Calculated properties

Ga$_3$InAs$_4$ grown cation-first on GaAs that is strained by +0%
functional: DFT-PBEsol
magnitude of the lattice strain in the barrier layer: 1.85 %

MgZn3Se2Te2 on Ga2In2PAs3 at +0% strain, cation first
functional: DFT-PBEsol
magnitude of the lattice strain in the barrier layer: 1.93 %

In4PAs3 on AlIn3As4 at +0.25% strain, cation first
functional: DFT-PBEsol
magnitude of the lattice strain in the barrier layer: 0.593 %

AlSb grown cation-first on GaSb that is strained by +1.5%
functional: DFT-PBEsol
magnitude of the lattice strain in the barrier layer: 0.742 %

Al$_3$InAs$_2$Sb$_2$ grown cation-first on GaSb that is strained by +0%
functional: DFT-PBEsol
magnitude of the lattice strain in the barrier layer: 1.64 %

SiGe$_3$/Si at +1.4% strain
functional: DFT-PBEsol
magnitude of the lattice strain in the barrier layer: 1.86 %

Al$_3$InAs$_4$ grown cation-first on SiGe$_6$Sn that is strained by −0.8%
functional: DFT-PBEsol
magnitude of the lattice strain in the barrier layer: 1.23 %

In4P3As on Ga3InAs3Sb at +0.5% strain, cation first
functional: DFT-PBEsol
magnitude of the lattice strain in the barrier layer: 0.377 %

Si on SiGe at −1% strain
functional: DFT-PBEsol
magnitude of the lattice strain in the barrier layer: 1.20 %

InAs grown cation-first on Al$_3$InSb$_4$ that is strained by −1%
functional: DFT-PBEsol
magnitude of the lattice strain in the barrier layer: 1.62 %

Ga$_2$In$_2$As$_3$Sb grown cation-first on InAs that is strained by −1.2%
functional: DFT-PBEsol
magnitude of the lattice strain in the barrier layer: 0.501 %

AlInP$_2$ grown cation-first on Ga$_3$InAs$_4$ that is strained by −1%
functional: DFT-PBEsol
magnitude of the lattice strain in the barrier layer: 0.618 %

InSb grown cation-first on AlGaSb$_2$ that is strained by −1%
functional: DFT-PBEsol
magnitude of the lattice strain in the barrier layer: 6.83 %

cation-first In$_4$PAs$_3$/Al$_3$GaSb$_4$ at −1% strain with Ge–Ge pairs
functional: DFT-PBEsol
magnitude of the lattice strain in the barrier layer: 0.833 %

Al$_2$Ga$_2$AsSb$_3$ grown cation-first on GaIn$_3$P$_2$As$_2$ that is strained by +1%
functional: DFT-PBEsol
magnitude of the lattice strain in the barrier layer: 1.42 %

AlGaAs$_2$ grown cation-first on GaAs that is strained by +1%
functional: DFT-PBEsol
magnitude of the lattice strain in the barrier layer: 0.866 %

Al2Ga2PAs3 on GaAs at +0% strain, cation first
functional: DFT-PBEsol
magnitude of the lattice strain in the barrier layer: 0.817 %

MgZn$_3$Se$_3$Te grown cation-first on Ga$_2$In$_2$PAs$_3$ that is strained by +0%
functional: DFT-PBEsol
magnitude of the lattice strain in the barrier layer: 0.0333 %

cation-first GaP on +1% strained Si
functional: DFT-PBEsol
magnitude of the lattice strain in the barrier layer: 0.926 %

anion-first junction between GaIn$_3$PAs$_3$ and underlying Ga$_2$AsSb held at −1% strain
functional: DFT-PBEsol
magnitude of the lattice strain in the barrier layer: 1.69 %

InAs grown cation-first on Ga$_2$AsSb that is strained by +1.5%
functional: DFT-PBEsol
magnitude of the lattice strain in the barrier layer: 1.85 %

AlIn$_3$As$_4$ grown cation-first on AlGa$_3$Sb$_4$ that is strained by +0%
functional: DFT-PBEsol
magnitude of the lattice strain in the barrier layer: 2.33 %

Ga3InP4 on GaAs at −0.25% strain, cation first
functional: DFT-PBEsol
magnitude of the lattice strain in the barrier layer: 1.76 %

InP grown cation-first on GaIn$_3$As$_4$ that is strained by +0%
functional: DFT-PBEsol
magnitude of the lattice strain in the barrier layer: 1.74 %

GaInAs$_2$ grown cation-first on Ga$_2$AsSb that is strained by +0%
functional: DFT-PBEsol
magnitude of the lattice strain in the barrier layer: 0.213 %

Al$_4$AsSb$_3$ grown cation-first on GaInAs$_2$ that is strained by +1%
functional: DFT-PBEsol
magnitude of the lattice strain in the barrier layer: 1.74 %

anion-first junction between Al$_3$InAs$_4$ and underlying Ge$_7$Sn held at +1% strain
functional: DFT-PBEsol
magnitude of the lattice strain in the barrier layer: 1.09 %

Al$_3$GaAs$_4$ grown cation-first on GaAs that is strained by +1%
functional: DFT-PBEsol
magnitude of the lattice strain in the barrier layer: 0.800 %

AlInP$_2$ grown cation-first on GaInAs$_2$ that is strained by +0.25%
functional: DFT-PBEsol
magnitude of the lattice strain in the barrier layer: 3.77 %

AlSb grown cation-first on Ga$_3$InSb$_4$ that is strained by +0%
functional: DFT-PBEsol
magnitude of the lattice strain in the barrier layer: 0.905 %

Ga3InP3As on GaAs at −1% strain, cation first
functional: DFT-PBEsol
magnitude of the lattice strain in the barrier layer: 0.0127 %

Si$_5$Ge$_3$ grown cation-first on GaAs that is strained by −1.2%
functional: DFT-PBEsol
magnitude of the lattice strain in the barrier layer: 1.23 %